Simulation summary

CdHg2S3 (space group Cm) by r²SCAN => computed min. direct gap 0.329 eV
α-Bi2Se3 by B3LYP => computed min. direct gap 0.950 eV [expt.: band gap 0.3 eV (298 K)]